Q: What does GGA-PBEsol give for the (10-11) surface of KTaO3 (space group R-3) (13.6 Å film)?
A: The surface energy per unit area is 0.5 J m⁻².

Q: What does HSE give for the (100) surface of tetragonal FePd8 (space group I4/mmm, no. 139) (8.2 Å film)?
A: The calculated band gap is 0.0 eV.

Q: What does SevenNet-l3i5 (machine-learned potential) give for tetragonal BaAuNiSn2 (space group P4/nmm, no. 129)?
A: The volume is 24 Å3/atom.

Task: estimate the HSE result for the (100) surface of tetragonal SrPdAuSn2 (space group P4/nmm, no. 129) (9.3 Å film).
Answer: density of states N(E) averaged over approximately E_F ± 0.2 eV 0.450 states/eV per atom

Q: What does vdW-DF-cx give for the point defect As(P) in rhombohedral BaFe2P2O8 (space group R-3, no. 148) (1 in 8)?
A: The cell spin magnetic moment is 32 μ_B and the largest atomic spin magnetic moment is 3.560 μ_B.

Q: What does GGA-PBEsol give for the point defect Cu(Ni) (site 1 of 3) in hexagonal CoNi7 (space group P-6m2, no. 187) (1 in 21)?
A: The lattice constant a is 4.908 Å, the lattice parameter c is 4.008 Å, the average distance from the impurity site to the 12 nearest atoms is 2.464 Å and the relative change in mean atomic volume is 0.328 %.

Q: What does HSE give for orthorhombic Ba2HgP2 (space group Cmc2_1, no. 36)?
A: The volume is 31 Å3/atom.

Q: What does HISS give for the (11-20) surface of trigonal Ac2S2Te (space group P-3m1, no. 164) (9.7 Å film) (remark: doubtful: it includes the strain energy of another functional's geometry)?
A: The surface energy per unit area is 0.7 J m⁻².

Q: What does r²SCAN give for the (100) surface of tetragonal SrCuPtGe2 (space group I-4m2, no. 119) (10.7 Å film)?
A: The surface energy per unit area is 1.0 J m⁻².

Task: estimate the r2SCAN+rVV10 result for the (110) surface of tetragonal Mg2Rh (space group I4/mmm, no. 139) (4.5 Å film) (remark: doubtful: it includes the strain energy of another functional's geometry).
Answer: surface energy per unit area 1.6 J m⁻²

Task: estimate the r²SCAN result for a neutral H interstitial in Pd4Ge (space group Cmmm) (30-atom cell, Ge-rich).
Answer: formation enthalpy -0.1 eV

Task: estimate the r²SCAN result for tetragonal Rb2CaCl2I2 (space group I4/mmm, no. 139).
Answer: formation energy -2.2 eV per atom

Q: What does LDA give for the (110) surface of Sc4ZrAg (space group P4/mmm) (9.0 Å film)?
A: The E_vac − E_F is 3.3 eV.

Q: What does r2SCAN+rVV10 give for the (110) surface of tetragonal MoNiCu2 (space group P4mm, no. 99) (7.3 Å film)?
A: The density of states N(E) averaged over approximately E_F ± 0.2 eV is 0.662 states/eV per atom.

Q: What does PET-OMAD-S (machine-learned potential) give for Ga6Al3As5TeSb3 (space group P31m) (middle pair)?
A: The E(pair) − E(isolated defects) is 0.122 eV.

Q: What does GGA-PBEsol give for the point defect Sn(Ti) in n = 2 Ruddlesden–Popper Sr3Ti2O7 (1 in 8)?
A: The substitution energy E_sub is 5.0 eV.

Task: estimate the HSE result for the (110) surface of ZrAu2Al (space group Fm-3m) (9.3 Å film).
Answer: calculated band gap 0.0 eV

Task: estimate the r²SCAN result for the (0001) surface of rhombohedral Sc3S2 (space group R-3c, no. 167) (5.8 Å film).
Answer: mean NN distance 2.502 Å, film thickness t from the outermost nuclear positions 5.746 Å and minimum interatomic distance 2.498 Å

Task: estimate the vdW-DF3-opt1 result for the (100) surface of orthorhombic SrCuZn2Ga (space group Imm2, no. 44) (8.5 Å film) (remark: doubtful: it includes the strain energy of another functional's geometry).
Answer: surface energy per unit area 1.0 J m⁻²

Q: What does GGA-PBEsol give for the (101) surface of tetragonal Au5Sn4 (space group I4/m, no. 87) (11.3 Å film)?
A: The mean NN distance is 2.757 Å, the film thickness t from the outermost nuclear positions is 9.582 Å and the minimum interatomic distance is 2.713 Å.

Task: estimate the r²SCAN result for orthorhombic GaAl4P2As3 (space group Imm2, no. 44).
Answer: volume 22 Å3/atom

Task: estimate the r²SCAN result for the (100) surface of monoclinic PtPdZn4 (space group C2/m, no. 12) (4.1 Å film).
Answer: mean NN distance 2.568 Å, film thickness t from the outermost nuclear positions 2.535 Å and minimum interatomic distance 2.535 Å

Task: estimate the MACE-MPA-0 (machine-learned potential) result for tetragonal Ti5PtZn2 (space group I4/mmm, no. 139) (remark: without LO-TO splitting).
Answer: ω_max(Γ) 251 cm⁻¹

Task: estimate the r²SCAN result for the (001) surface of monoclinic YBiO4 (space group P2/c, no. 13) (10.9 Å film).
Answer: calculated band gap 1.5 eV